DFT results

BEEF-vdW predicts that a (100) slab of Ta₄Ir (No. 87) (10.7 Å thick layer) has a work function of 4.05 eV.
PBEsol gives the (100) surface of YZnSn2 (P4/nmm) (4.3 Å film) a work function of 4.11 eV.
PBEsol predicts that a (0001) slab of Ti₃AsSe₃ (No. 176) (7.0 Å thick layer) has a work function of 4.52 eV.
MVS predicts that the (11-20) surface of Ca2RhAl (R3m) (4.2 Å film) has a work function of 2.74 eV.